Simulation summary

r2SCAN meta-GGA gives As$_2$Rh (No. 14) a mean on site force constant (Rh) of 263 N/m and a mean on site force constant (As) of 198 N/m.
r2SCAN meta-GGA gives AuGeSc (No. 216) a rms displacement along one axis at 298 K (Sc) of 0.082 Å, a rms displacement along one axis at 298 K (Au) of 0.082 Å and a rms displacement along one axis at 298 K (Ge) of 0.079 Å.
r2SCAN+U predicts that infinite-layer FeO$_2$Sr (at T = 600 K) has a lattice thermal conductivity within one 100 nm grain (a) of 3.6 W/(m K), a lattice thermal conductivity within one 100 nm grain (b) of 3.6 W/(m K) and a lattice thermal conductivity within one 100 nm grain (c) of 2.1 W/(m K).
r2SCAN+rVV10 predicts that HgTe$_2$Zn (No. 115) has a vibrational free energy (50 K) of 17 meV/atom, a vibrational free energy (100 K) of 9 meV/atom, a vibrational free energy (200 K) of -23 meV/atom, a vibrational free energy (298 K) of -67 meV/atom, a vibrational free energy (600 K) of -244 meV/atom and a vibrational free energy (1000 K) of -540 meV/atom.
r2SCAN+U+rVV10 gives Cl$_9$Cs$_3$Mo$_2$ (No. 194) a mean on site force constant (Cs) of 27 N/m, a mean on site force constant (Mo) of 252 N/m and a mean on site force constant (Cl) of 77 N/m.
HSE06+SOC predicts that holes in Mg4Nb2O9 (P-3c1) has a highest power factor over relaxation time (300 K) of 17 ×10¹⁰ W/(m K² s), a highest power factor over relaxation time (600 K) of 24 ×10¹⁰ W/(m K² s) and a highest power factor over relaxation time (900 K) of 23 ×10¹⁰ W/(m K² s).
r2SCAN meta-GGA predicts that NdCuO2 (R-3m) has a strongest infrared line of 296 cm-1, a strongest infrared line's intensity of 1267 km/mol, a total infrared intensity of 2184 km/mol and a highest polar longitudinal frequency of 710 cm-1.
r2SCAN meta-GGA predicts that L21 TmPd2Sn has a resistivity rise at 300 K of 0.34 % per K, a resistivity at 77 K of 12 μΩ cm, a resistivity of 8nm wire along best of three axes at 300 K of 71 μΩ cm, a current weighted mean free path at 300 K of 3.5 nm, a Drude lifetime at 300 K of 4.2 fs and an electronic thermal conductivity by Wiedemann Franz at 300 K of 14 W/(m K).
r2SCAN+SOC predicts that conduction-band electrons in Ag$_2$BaF$_2$S$_2$Sr (No. 99) has a Seebeck coefficient at 600 K (doping 1e+18 per cm³) of -471 μV/K, a Seebeck coefficient at 600 K (doping 1e+19 per cm³) of -276 μV/K and a Seebeck coefficient at 600 K (doping 1e+20 per cm³) of -111 μV/K.
r2SCAN+U predicts that CrTiMoO6 (P42nm) (at 300 K) has a frequency below which heat is carried in 100 nm grains (50%) of 127 cm-1 and a frequency below which heat is carried in 100 nm grains (90%) of 292 cm-1.
r2SCAN+rVV10 gives MgP$_2$Sr$_2$ (No. 36) a vibrational free energy (50 K) of 34 meV/atom, a vibrational free energy (100 K) of 31 meV/atom, a vibrational free energy (200 K) of 13 meV/atom, a vibrational free energy (298 K) of -15 meV/atom, a vibrational free energy (600 K) of -142 meV/atom and a vibrational free energy (1000 K) of -371 meV/atom.
r2SCAN and r2SCAN+rVV10 predicts that PdSnSe3 (C2/m) has an electronic permittivity of 9.45, an ionic permittivity of 1.43, a refractive index of 3.07, a birefringence of 0.673, a reflectance below the gap of 0.259 and an electronic polarisability of 23.3 Å³ per formula unit.